Calculated properties

We ran DFT (PBEsol) on a (0001) slab of rhombohedral calcium iridate (CaIrO3) (space group #148) (14.5 Å film) and found that its net magnetic moment μ is 0.20 μB/atom.
We ran HSE06 hybrid DFT on tetragonal FeCo5(110) (space group #123) (3.5 Å film) (remark: doubtful: the cells may be in different spin or electronic states, so their differences needn't come from the stated change) and found that its net magnetic moment μ is 2.16 μB/atom.